First-principles data

O3-NaScO2 (R-3m, rhombohedral), Hf_Sc, 1-in-7 replacement
functional: DFT-LDA
remark: doubtful
total spin magnetic moment of the cell: 0.331 μB
highest spin magnetic moment among all atomic sites: 0.033 μB

ordered Hf0.5Ti0.5O2 (P21212, orthorhombic)
functional: PBE0
computed largest energy gap near the Fermi level: 5.003 eV
computed E_LUMO − E_HOMO: 5.003 eV
lab value: Hf0.5Ti0.5O2 (orthorhombic, Pbcn): optical gap = 3.42 eV (nanostructure, nanocrystalline sputtered film, allowed indirect transition, optical transmission)

ordered Al0.5Ga0.5F3 (P4/mmm, tetragonal), neutral Al_i, pure-element reservoirs, 32-atom supercell
functional: GGA-PBEsol
E_form: 3.70 eV

ordered W0.5Mo0.5 (100) (Cmmm, orthorhombic), 11.1 Å thick layer
functional: rVV10
remark: doubtful: it includes the strain energy of another functional's geometry
surface formation energy: 3.88 J m-2

tetragonal ZrO2, Nb_Zr, 1-in-8 replacement
functional: GGA-PBE
computed largest energy gap near the Fermi level: 3.309 eV
computed E_LUMO − E_HOMO: 0.000 eV
lab value: undoped ZrO2 (tetragonal, P42/nmc): band gap = 5.8 eV

ordered Ba0.5Sr0.5O (11-20) (R-3m, rhombohedral), 7.6 Å thick layer
functional: GGA-PBE
computed min. direct gap: 1.770 eV

SnGe2SeTe2 (P3m1)
functional: GGA-PBE
minimum optical phonon frequency ω_min at the Γ point (imaginary modes negative): 48.37 cm^-1

epsilon-MoO3, sheet, 1-layer slab
functional: vdW-DF-cx
valence band maximum below the vacuum level: 8.29 eV
lab value: MoO3 (Pnma): ionisation energy = 9.5 eV